Calculated properties

When (benzene)(1,3-cyclohexadiene)ruthenium adsorbed on a full inhibitor layer of acetic acid (bound by AcOH + OH* → C2H3O2* + H2O; 3.4 per nm²) on amorphous SiO₂ film surface with an areal OH density of 4.1/nm² (1.45 nm² slab cell, gas phase at 10 Pa) is calculated with transition-state theory on r2SCAN+rVV10 (remark: not checked against measurements; one patch of a glass that a learned potential made; the slab has a lower form; with estimated vibrations), the log10 θ_mol,eq (fractional, non-reactive) at 250 °C is -7.7.
We ran LAK on r2SCAN geometries on an O atom (bonded to 4 Zn; 3.35 Å from the defect) at an O vacancy holding one H (charge +1; as H on metal; the missing O was bonded to 1 In, 1 Ga and 2 Zn; nearest metals Zn at 1.9 Å, Zn at 2.0 Å, Ga at 2.9 Å, Ga at 3.0 Å and In at 3.7 Å) in amorphous In-Ga-Zn-O (In:Ga:Zn = 4:2:3) (remark: such values missed their lab check; a learned potential made the glass; includes a lasting rearrangement of the glass) and found that its NQCC C_Q for ¹⁷O is -1.38 MHz.
When zb-GaN:Ca,Zr with Ca on 4.17% and Zr on 4.17% of cation sites (zero pressure, one Ga₄₄Ca₂Zr₂N₄₈ SQS) is calculated with HSE06 on r2SCAN+rVV10 geometries (remark: not checked against measurements), the ΔE_VBM with respect to the wurtzite phase (aligned at anion sites) is 0.44 eV and the conduction band edge position relative to the wurtzite conduction band edge, aligned at the anions is -0.18 eV.
When oxygen vacancy near the a-HfO₂/a-In₃GaZn₂O₈ interface (0.5 Å into the amorphous In3GaZn2O8 from interface 2, total charge 0, reaction: the O vacancy + H2 → 2 H on its cations) is calculated with DFT-HSE06 (remark: one path at one site in one model; may include a change elsewhere in the stack; not checked against measurements), the reverse reaction barrier is 1.18 eV.
When the gas-phase reaction Zn(OEt)2 + NH3 → Zn(NH2)(OEt) + EtOH is calculated with ωB97M-V//PBE0-D3(BJ) (remark: not checked against measurements), the reaction enthalpy ΔH_r at T = 298 K is 14.5 kJ mol⁻¹, the Δ_rG (298 K, 1 bar) is 6 kJ mol⁻¹, the Δ_rG (500 K, 1 bar) is -2 kJ mol⁻¹ and the Δ_rG (700 K, 1 bar) is -11 kJ mol⁻¹.
We ran scalar-relativistic MP2 on a pair of neutral Br and Zr atoms in vacuum (lowest electronic state found, head-on collision, vs. center-of-mass energy) (remark: not checked against measurements) and found that its distance of closest approach r_0 at E = 3 eV is 1.790 Å, its distance of closest approach r_0 at E = 10 eV is 1.640 Å, its distance of closest approach r_0 at E = 30 eV is 1.431 Å, its distance of closest approach r_0 at E = 100 eV is 1.145 Å, its distance of closest approach r_0 at E = 300 eV is 0.878 Å and its distance of closest approach r_0 at E = 1000 eV is 0.627 Å.
We ran binary-encounter-Bethe (BEB) theory on Hartree-Fock orbitals with an ωB97M-V threshold on gaseous ZnBr2 (name: zinc dibromide) (remark: not checked against measurements) and found that its maximum total electron-impact ionization cross section is 10.5 Å² and its peak position of the electron-impact ionization cross section is 65 eV.
We ran PBE0-D3(BJ)//ωB97X-D3(BJ) on the gas-phase dissociative ionization e⁻ + Cu(nacnac)(NH3) → Cu(nacnac) + NH3⁺ + 2 e⁻ (nacnac: N,N'-dimethyl-2,4-pentanediiminato) (remark: not checked against measurements) and found that its thermochemical threshold E_th(0 K) is 10.75 eV.
We ran DFT-r2SCAN on an O atom (of a hydroxyl; neighbours Ga at 1.89 Å (which has 4 O), Zn at 1.96 Å (4 O); H at 0.988 Å; 0.99 Å from the defect) at interstitial H (charge +1; as a hydroxyl; nearest metals Ga at 2.3 Å, Zn at 2.6 Å, Ga at 2.7 Å, Zn at 2.9 Å and Zn at 3.1 Å) in amorphous GaZnO_x (Ga/Zn = 1/5) (remark: such values missed their lab check; a learned potential made the glass) and found that its NQCC C_Q for ¹⁷O is -5.59 MHz and its quadrupolar asymmetry is 0.84.
We ran r2SCAN + a Boltzmann size-effect model on AlB2-type niobium diboride ((11-20)-oriented single crystal, current in the (11-20) plane at 90° to [0001], completely diffuse boundary scattering at the surfaces) (remark: not checked against measurements; its bulk resistivity comes from a calculation that missed its lab check) and found that its electrical resistivity as a 5 nm thin film at 295 K is 16.2 μΩ cm, its electrical resistivity as a 10 nm thin film at 295 K is 13.0 μΩ cm and its electrical resistivity as a 20 nm thin film at 295 K is 11.3 μΩ cm.
When the gas-phase dissociative electron attachment e⁻ + Hf(OMe)3(SMe) → Hf(OMe)3⁻ + SMe is calculated with PBE0-D3(BJ)//ωB97X-D3(BJ) (remark: not checked against measurements), the thermochemical threshold E_th(0 K) is 3.50 eV.
When GeH₂(NH₃) → GeH₂ + NH₃ (gas phase) is calculated with r2SCAN-D4//ωB97X-D3(BJ) (remark: not checked against measurements), the ΔE_diss(0 K) is 1.02 eV.
When a periodic stack of TiO₂ and SiO₂ (101) layers sharing one rutile lattice (1 and 1 cation planes in turn, stress-free, space group P21, the ideal rutile cell's axes, single domain at 0 K and fixed strain) is calculated with DFT-PBEsol (remark: the same calculation in r2SCAN+rVV10 missed its lab check; the cell is polar, so this may be a frozen ferroelectric's response; undoped rutile TiO2 comes out much too soft), the mean out-of-plane relative permittivity over a field sweep of ±1 MV cm⁻¹ is 33.4, the change in cross-plane polarization from 0 to 1 MV/cm is 2.86 μC/cm2 and the dielectric energy density under a field of 1 MV/cm applied normal to the layers is 1.44 J/cm³.
When the reaction C6H6 → C6H5* + H* (by C-H scission) on clean W(110) (1.13 nm² surface unit cell) is calculated with RPBE//r2SCAN+rVV10 (remark: r2SCAN+rVV10 missed its lab check on barriers), the activation energy E_a referenced to the adsorbed state is 0.89 eV and the transition-state energy relative to the separated reactants is -0.05 eV.
We ran ωB97M-V//ωB97X-D3(BJ) on gas-phase fragmentation of the WF₂(NH₂)⁻ anion to WF₂⁻ and neutral NH₂ (remark: not checked against measurements; a ground state's spin is unsure) and found that its D(0 K) is 3.48 eV.
When the reaction Hf(NMe2)4 → C8H23HfN4* + H* (by C-H scission; Hf(NMe2)4 = tetrakis(dimethylamido)hafnium) on bare Mo(110) (1.12 nm² cell) is calculated with rev-vdW-DF2//r2SCAN+rVV10 (remark: r2SCAN+rVV10 missed its lab check on barriers), the activation energy E_a referenced to the adsorbed state is 0.42 eV and the transition-state energy relative to the separated reactants is -2.82 eV.
When the gas-phase reaction TeEt2 → TeEt + Et is calculated with PBE0-D3(BJ), the bond dissociation enthalpy at 298 K is 209.5 kJ mol⁻¹ and the reaction entropy at 298 K and 1 bar is 188 J/(mol K).
We ran HSE06 ΔSCF on r2SCAN+rVV10 geometries on a C atom (in CHO2; bonded to H and 2 O) of reacted HCOOH (split into CHO2 (on Hf) and H (on O)) on hydroxylated (-111) facet of m-HfO₂ bearing 2.3 terminal and 2.3 bridging OH groups plus 2.3 adsorbed H₂O per nm² (surface coverage 0.76 nm⁻²) (remark: its lab check passed, but had no case like this; other products may be lower; less sure, as electrons probably drifted into a level that the hole pulls down) and found that its BE(C 1s) relative to E_vac of the surface prior to adsorption (single-line experimental calibration) is 293.81 eV.
When the reaction butanal → C4H7O* + H* (by C-H scission) on clean Pt(111) (1.07 nm² slab cell, gas phase at 10 Pa) is calculated with transition-state theory on r2SCAN+rVV10 (remark: this method missed its lab check on sticking probabilities; assumes that the H is carried off; its electronic state is in doubt), the log10(r_net / s⁻¹) per site at 150 °C, competing reactions neglected is 4.5, the log10(r_net / s⁻¹) per site at 250 °C, competing reactions neglected is 4.4, the log10(r_net / s⁻¹) per site at 350 °C, competing reactions neglected is 4.3 and the log10(r_net / s⁻¹) per site at 450 °C, competing reactions neglected is 4.0.
We ran DFT-PBEsol on anatase TiO₂:Ba,Ta (1 Ba and 2 Ta at Ti sites, 8-formula-unit cell) (lowest-energy configuration found, zero stress, space group P2, axes of the ideal anatase cell with a ≤ b) (remark: the same calculation in PBEsol on the r2SCAN+rVV10 structure missed its lab check) and found that its optical dielectric constant ε_opt (E ∥ a) is 5.45, its high-frequency dielectric constant along b is 5.45 and its optical-frequency dielectric constant for E ∥ c is 5.04.
When a Si dangling bond (backed by three Si, a centre of the Pb family) near the interface of nitrided SiO2 on Si(110) (1.0 Å into the Si from interface 2) is calculated with DFT-HSE06 (remark: one site in one model; this method failed its lab check), the ε_vert(+1→0) − E_V(Si) is 0.33 eV, the reorganization energy in the final charge state, q = +1 → 0 is 0.26 eV, the ε_vert(0→+1) − E_V(Si) is -0.09 eV, the reorganization energy in the final charge state, q = 0 → +1 is 0.17 eV and the offset ΔQ of the potential energy minima in the configuration coordinate diagram, +1/0 is 2.3 amu^½ Å.
We ran r2SCAN+rVV10//PBE0-D3(BJ) on the gas-phase reaction CH3F → CH3 + F (remark: not checked against measurements) and found that its reaction enthalpy Δ_rH at T = 298 K is 445.0 kJ mol⁻¹.
We ran ωB97M-V//ωB97X-D3(BJ) on the gas-phase ligand exchange MoH2Cp2 + AlCl3 → MoHCp2Cl + AlHCl2 (remark: not checked against measurements) and found that its enthalpy change of the reaction at 298 K is 83.8 kJ mol⁻¹, its reaction Gibbs energy Δ_rG at 100 °C and 1 bar is 80.4 kJ mol⁻¹, its reaction Gibbs energy Δ_rG at 200 °C and 1 bar is 79.6 kJ mol⁻¹, its reaction Gibbs energy Δ_rG at 300 °C and 1 bar is 78.9 kJ mol⁻¹ and its reaction Gibbs energy Δ_rG at 400 °C and 1 bar is 78.1 kJ mol⁻¹.
We ran DD-PBE0 on HSE06 geometries on Ge on Hf's site in HfZrO4 (Pc) (polar orthorhombic phase, Hf and Zr in alternate (001) planes, charge +1, spin 1/2, about C1 symmetry, nucleus: Ge with 6 O at 1.89 to 1.98 Å, part of the defect, 1.89 Å from the atom with the most spin) (remark: the isotropic part lacks core polarization) and found that its a_iso(⁷³Ge) is 15.2 MHz and its b(⁷³Ge) (hyperfine tensor with A∥ = a + 2b) is 0.38 MHz.
We ran DFT (LDA) on Ga-doped layered hexagonal Al₀.₆₇Sc₀.₃₃N (16.7% of cation sites, layers held flat) (zero pressure, one Al₂₄Sc₁₆Ga₈N₄₈ SQS) and found that its unit-cell dimension a is 3.413 Å and its unit-cell dimension along the c axis is 4.290 Å.
We ran rev-vdW-DF2 on r2SCAN+rVV10 geometries on Ti single atom on free-standing 1L 1H-MoS₂ with an opposite-face S divacancy at minimum separation, at 4% biaxial tensile strain (remark: not checked against measurements; leaving the opening costs more) and found that its penetration barrier through the sheet from the landing site is 1.83 eV.
When gaseous WO(NMe2)⁺ (singlet, cation of: (dimethylamido)oxotungsten) is calculated with ωB97X-D3(BJ) (remark: a ground state's spin is unsure), the energy of zero-point vibrations is 2.336 eV.
When the (Hᵢ–Cu_Zn) defect complex in zinc oxide (most stable geometry for each charge state) is calculated with DD-r2SCAN (remark: not checked against measurements), the transition level ε(1+/0) measured from the VBM is 2.30 eV, the pressure coefficient of ε(+1/0) − E_V is -9 meV/GPa and the rate of change with pressure of E_C − E_T for the (+1/0) level is 25 meV/GPa.
We ran r2SCAN+rVV10 on the reaction MoOF4 → MoOF4* (between the inhibitors) at a full inhibitor layer of butanethiol (bound by BuSH → C4H9S* + ½ H2; 5.6 per nm²), less one molecule per cell, on clean TiN(100) (1.78 nm² surface unit cell) (remark: not checked against measurements; the reference layer relaxed to a lower form; the top may be a constrained point on the way into the layer) and found that its transition-state energy relative to the separated reactants is -0.50 eV.
We ran DFT-r2SCAN on a Si dangling bond (backed by two Si and one Ge, a centre of the Pb family) near the interface of SiO2 on Si0.5Ge0.5(001) strained to Si (0.9 Å into the Si0.5Ge0.5 from interface 1) (remark: one site in one model; shallow levels aren't counted) and found that its stable charge state q at E_F = E_V (Si₀.₅Ge₀.₅) is 0.00 e and its thermodynamically stable charge state at E_F = E_CBM in Si₀.₅Ge₀.₅ is -1 e.
When an O atom (neighbours In at 2.04 Å (which has 4 O), In at 2.15 Å (6 O), In at 2.20 Å (5 O), In at 2.24 Å (6 O); 2.71 Å from the defect) at an O vacancy (charge +1; the missing O was bonded to 3 In and 1 Ga; nearest metals In at 1.9 Å, Ga at 2.2 Å, In at 2.7 Å, In at 3.4 Å and In at 3.6 Å) in amorphous In-Ga-Zn-O (In:Ga:Zn = 2:1:1) is calculated with HSE06 on r2SCAN geometries (remark: a learned potential made the glass; this form is never the stable one in HSE06), the integrated s spin density within the atom's PAW sphere is 0.007 electrons and the n_p↑ − n_p↓ within the atomic PAW sphere is 0.048 electrons.
When the gas-phase protolysis MoO2F2 + N2H4 → MoO2(NH2NH)F + HF is calculated with ωB97M-V//ωB97X-D3(BJ) (remark: this method missed its lab check on activation energies; the saddle lies below the separated products), the enthalpy of the singlet transition state relative to the separated reactants at 298 K is 6.3 kJ mol⁻¹.